According to DFT (PBEsol), ZrAuIn [No. 216] has a lowest optical phonon frequency at Γ (imaginary shown as negative) of 156.3 cm-1.

At the DFT (PBEsol) level, Al₄PAsSb₂ [No. 121] shows an elastic constant C33 of 95.96 GPa, an elastic constant C44 of 43.71 GPa, a maximum phonon frequency at Γ (simulation cell) of 377.9 cm-1, a ν_H of 0.273, a Vickers hardness (empirical model) of 5.210 GPa and a speed of sound (longitudinal, polycrystalline) of 5.411 km/s.

At the HSE06 hybrid DFT level, MgSi₅ [No. 187] shows a calculated energy band gap of 0.00 eV.

According to r2SCAN meta-GGA, Al₃N₂As [No. 156] (remark: without LO-TO splitting) has a top zone-centre optical mode of 712 cm-1.